We ran r2SCAN+SOC on hexagonal In6Pt4Ba (space group No. 187) and found that its mean density of states in a window of roughly ±0.4 eV centred on EF is 0.351 states/eV per atom.
We ran PBEsol on Al substituting for Ge in CuTiGe (space group I4/mmm) (1 in 18) and found that its substitution energy is 1.0 eV.
When the (100) tetragonal Ga2AuPdCa surface (space group No. 129) (d_slab = 4.2 Å) is calculated with r2SCAN, the average distance from each atom to its closest neighbor is 2.590 Å, the geometric slab thickness excluding atomic radii is 2.775 Å and the separation of the closest pair of atoms is 2.475 Å.
When trigonal Ba3Se2Po (space group No. 164) is calculated with HSE06, the calculated smallest direct gap is 2.502 eV.
We ran PBEsol on the (11-20) rhombohedral AlZnBa2 surface (space group No. 160) (d_slab = 8.9 Å) and found that its surface energy per unit area is 0.5 J m-2.
We ran rev-vdW-DF2 on an ultrathin sheet of monoclinic Mo5S7SeTe2 (space group No. 8) (number of layers: 2) and found that its calculated smallest direct gap is 1.305 eV.
When the neutral point defect V_Zn (next to 14 Zn) in orthorhombic Zn14AgHf (space group No. 38) (32-atom supercell) is calculated with PBEsol, the mean density of states in a window of roughly ±0.4 eV centred on EF is 0.300 states/eV per atom.
We ran r2SCAN on the neutral point defect Co_Mo (14-fold site) in orthorhombic Co3Mo4 (space group No. 65) (28-atom supercell) and found that its mean outward relaxation of the nearest neighbours around the defect is -0.034 Å and its largest atomic shift in the host crystal is 0.056 Å.
We ran PBEsol on the point defect Ca_Na in cubic CrNaF6 (space group No. 225) (1 of 4 replaced) (remark: doubtful: the average over energy may be far from the value at the Fermi level itself, and can even change the other way) and found that its mean density of states in a window of roughly ±0.4 eV centred on EF is 0.495 states/eV per atom.
We ran r2SCAN+D3(BJ) on the point defect Be_Si in MgSiO3 ilmenite (1 of 14 replaced) (remark: doubtful: it includes the strain energy of another functional's geometry) and found that its substitution energy is 6.3 eV.
We ran HSE06 on the point defect Se_O (site 1 of 2) in rhombohedral HfY2MgO6 (space group No. 146) (1 of 24 replaced) (remark: doubtful: two programs disagree under PBEsol) and found that its substitution energy is 5.3 eV.
When the neutral point defect Vac_N (5-fold site) in orthorhombic VCa2N3 (space group No. 36) (36-atom host supercell, chemical potentials taken from the elemental phases) is calculated with r2SCAN, the defect formation energy is 3.5 eV.